Calculated properties

## gaseous Sn(CH2tBu)Cl3, name: trichloro(neopentyl)tin
binary-encounter-Bethe (BEB) theory on G0W0 levels//ωB97X-D3(BJ) results
remark: not checked against measurements
total electron-impact ionization cross section at 100 eV: 26.6 Å²
total electron-impact ionization cross section at 200 eV: 20.6 Å²
total electron-impact ionization cross section at 500 eV: 11.8 Å²
total electron-impact ionization cross section at 1000 eV: 7.07 Å²

## V_O near the GeO2/Ge(001) interface, 5.1 Å into the amorphous GeO2 from interface 2, total charge 0, reaction: Ge-Ge + HF → Ge-F + H-Ge
HISS results
remark: one path at one site in one model; may include a change elsewhere in the stack; not checked against measurements
forward barrier: 1.16 eV
reverse barrier: 2.34 eV
reaction energy (final less initial state): -1.18 eV

## amorphous GaZnO_x (Ga/Zn = 5/1), Ga atom (bonded to 4 O; 3.62 Å from the defect) at interstitial H (charge -1; as H on metal; nearest metals Ga at 1.6 Å, Ga at 1.6 Å, Ga at 2.9 Å, Ga at 3.0 Å and Ga at 3.3 Å)
HSE06 on r²SCAN geometries results
remark: such values missed their lab check; a learned potential made the glass; usually not the lowest form at this charge; the sign means little, as η is near 1
quadrupole coupling C_Q of ⁷¹Ga: -19.7 MHz

## alpha-aluminium oxide (#167), aluminum-site molybdenum (Mo_Al), charge -1, spin 1, about C3 symmetry, nucleus: Al with 6 O at 1.80 to 1.99 Å, 3.49 Å from the atom with the most spin, mean of 3 alike
hybrid DFT (HSE06) results
remark: the isotropic part lacks core polarization
isotropic ²⁷Al hyperfine coupling a: 8.57 MHz
axial ²⁷Al hyperfine coupling b (A∥ = a + 2b): 0.74 MHz

## amorphous Ga-Zn oxide (Ga:Zn = 1:5), O atom (neighbours Ga at 1.85 Å (which has 4 O), Zn at 1.97 Å (4 O), Zn at 2.01 Å (4 O), Zn at 2.03 Å (3 O); 3.35 Å from the defect) at an O vacancy (charge 0; the missing O was bonded to 4 Zn; nearest metals Zn at 1.5 Å, Zn at 1.7 Å, Zn at 2.4 Å, Zn at 2.9 Å and Zn at 3.0 Å), 1 eV broadening, energy scale calibrated to ZnO's measured peak
r²SCAN with half a core hole results
remark: not checked against measurements; a learned potential made the glass; includes a lasting rearrangement of the glass
peak cross-section of the O K-edge absorption (the only peak): 1.55 Mb

## pristine (001) facet of m-HfO2, Al atom (bonded to 2 C and Cl, and to O of the surface) of intact adsorbed AlMe2Cl, at a coverage of 0.95/nm²
r²SCAN+rVV10 results
remark: the surface is metastable, as it has a lower form; a bond of the surface opens
shortest bond length Al-C: 1.94 Å
longest bond length Al-C: 1.95 Å
bond length Al-Cl: 2.43 Å
bond length Al-O (to the surface): 1.80 Å
height above the adsorbate-free surface's top heavy atom: 1.8 Å

## bixbyite In2O3 (Ia-3), N on O's site next to Zn on In's site, charge +3, spin 1/2, on the In site with 6 O at a mean 2.19 Å, about C1 symmetry, nucleus: In with 6 O at 2.11 to 2.36 Å, 3.43 Å from the atom with the most spin
r²SCAN on HSE06 geometries results
quadrupole coupling eQVzz/h of ¹¹⁵In: 244 MHz
net spin on the atom (in its Voronoi cell): 0.006 electrons

## gas-phase ion-pair formation e⁻ + SeMe(OSiMe3) → SeMe⁻ + OSiMe3⁺ (rearranged) + e⁻
PBE0-D3(BJ)//ωB97X-D3(BJ) results
remark: not checked against measurements
thermochemical threshold energy at 0 K: 7.10 eV

## clean TiC(100) surface with an adsorbed Al_3 cluster, non-reacted adsorption configuration
DFT (PBEsol) results
remark: the same calculation in r2SCAN+rVV10 missed its lab check
energy of the heaped or upright form less the flat-lying form: 0.88 eV

## reaction Ir(CH2CHCHCH2)(Cp)* → Ir(CH2CHCHCH2)* + (Cp)* on Ir(111) precovered with 5.6 CO per nm², A = 1.61 nm²
optB88-vdW//rev-vdW-DF2 results
remark: the same calculation in rev-vdW-DF2 missed its lab check on clean surfaces' barriers; the saddle is mainly another motion than the bond's breaking
activation barrier from the adsorbed reactant: 1.10 eV

## bare amorphous InGaZnO4, one impact of a neutral 5 eV F atom, incident along the normal, aimed at a point 0.1 Å from the highest In atom, on a line that passes 1.69 Å from O at the top and 0.10 Å from In 1.2 Å below the top, slab at 0 K, at the moment of the greatest force on the projectile
r²SCAN molecular dynamics results
remark: one trajectory, not a mean; a learned potential made the glass
force on the projectile: 27.5 eV/Å
distance from the projectile to the nearest In atom: 1.55 Å
depth of the projectile (below the host's highest atom, negative above it): -0.36 Å

## V_O near the HfO2/Ge(001) interface, 1.1 Å into the amorphous HfO2 from interface 2, the lower (001) face of Ge against HfO2, at a site bonded to 1 Ge + 1 Hf, Fermi level at the VBM of Ge, against O2 molecules
hybrid DFT (HSE06) results
remark: one site in one model; includes a wider rearrangement of the stack; a nearby site is lower; a lower state of another sort isn't counted; not converged with the cell's size; not checked against measurements
formation energy (charge 0): 2.93 eV